Calculated properties

- clean Cu(100), ordered monolayer of the phosphonic acid C12H27O3P (R-PO(OH)2 → RPO3* + H2, R = dodecyl), 5.26 × 10¹⁴ molecules/cm², 2 per cell: optB88-vdW on rev-vdW-DF2 geometries (remark: not checked against measurements; noisy by about 0.05 eV) work function of the uncoated surface 4.83 eV